First-principles data

Calculations on a neutral silicon vacancy defect (Vac_Si) in hexagonal Zr4C3Si in P63/mmc (64-atom supercell, referenced to the pure elements) with r2SCAN+D3(BJ)-ATM (remark: doubtful) yield a defect formation enthalpy ΔHf of 2.00 eV.
With PET-MAD-S 1.6 (machine-learned potential), we obtain for a neutral gallium vacancy defect (Vac_Ga) (site 2 of 4) in triclinic ordered Ga0.7Al0.3 in P-1 (30-atom supercell, Ga-rich conditions) a defect formation enthalpy ΔHf of -0.08 eV.
Calculations on neutral carbon at an interstitial site (C_i) in monoclinic TaW2MoSi8 in C2/m (36-atom supercell, referenced to the pure elements) with DFT (PBEsol) yield a defect formation enthalpy ΔHf of 3.79 eV.
Calculations on a neutral silicon vacancy defect (Vac_Si) (site 5 of 8) in monoclinic SnGe5Si8 in Cm (28-atom supercell, referenced to the pure elements) with DFT (r2SCAN) yield a defect formation enthalpy ΔHf of 1.96 eV.
Calculations on neutral lithium at an interstitial site (Li_i) in cubic Ra2ZnTeO6 in Fm-3m (30-atom supercell, referenced to the pure elements) with DFT (PBEsol) yield a defect formation enthalpy ΔHf of 0.11 eV.
Calculations on neutral magnesium on the cobalt site (Mg_Co) in hexagonal Mg2CoAl3 in P63/mmc (36-atom supercell, referenced to the pure elements) with r2SCAN-L (remark: doubtful: it includes the strain energy of another functional's geometry) yield a defect formation enthalpy ΔHf of 1.29 eV.
Calculations on a neutral tungsten vacancy defect (Vac_W) (site 4 of 4) in monoclinic W5Mo7 in P2/m (24-atom supercell, Mo-rich conditions) with DFT (r2SCAN) yield a defect formation enthalpy ΔHf of 3.40 eV.
With r2SCAN+rVV10, we obtain for neutral selenium on the lead site (Se_Pb) in hexagonal MgPbSSe in P-6m2 (32-atom supercell, referenced to the pure elements) a defect formation enthalpy ΔHf of 2.26 eV.